Calculated properties

[r²SCAN+rVV10] SF4/α-quartz SiO2(0001), geminal silanol density 9.7 nm⁻², adsorbed without dissociation, 0.70/nm² (remark: this method missed its lab check): ΔE_ads (negative means binding) = -0.36 eV
[DD-PBE0] oxygen interstitial in low-density a-InGaZnO4 with a density of 5.53 g cm⁻³, Fermi energy at E_C, chemical potential set by ½O2 (remark: a learned potential made the glass; not checked against measurements, and a related check on crystals missed): site-to-site variation (standard deviation) of ΔH_f for the defect with charge 0 = 0.26 eV, site-to-site variation (standard deviation) of ΔH_f for the defect with charge -2 = 0.43 eV